r²SCAN run on Ta4GaC3 (10-11) (P63/mmc, hexagonal) finished: γ_surf = 2.42 J m-2